DFT results

r²SCAN+rVV10 predicts that Ca2CrMoO8 (I-4m2) (remark: doubtful: it includes the strain energy of another functional's geometry) has a mixing energy relative to CaCrO4 and CaMoO4 in the I41/amd structure of -0.332 meV atom⁻¹.

DFT-PBEsol gives Ti2IrB2 (P4/mbm) a C33 of 402.2 GPa, a C44 of 199.3 GPa, a VRH Poisson's ratio of 0.204, a speed of sound (longitudinal, polycrystalline) of 7.442 km/s, a shear sound speed (polycrystalline) of 4.536 km/s and a Debye temperature ΘD from the average sound velocity of 673.0 K.

DFT-PBEsol gives CaLa2SnO6 (R3, rhombohedral) (on the lattice of PbLa2SnO6) a static εr of 21.8.

r²SCAN+D4 predicts that BeCd4S5 (I-4, tetragonal) has a static εr of 9.0.